sinoite (Si2N2O), B incorporated on the Si sublattice paired with Al incorporated on the Si sublattice, charge -1, spin 1/2, about C1 symmetry, nucleus: Al with 1 O at 1.71 Å and 3 N at 1.80 to 1.90 Å, part of the defect, 1.9 Å from the atom with the most spin by DD-PBE0 on HSE06 geometries (remark: the isotropic part lacks core polarization) => a_iso(²⁷Al) -25.4 MHz, axial part b of the aluminum-27 hyperfine interaction (A∥ = A_iso + 2b) 0.36 MHz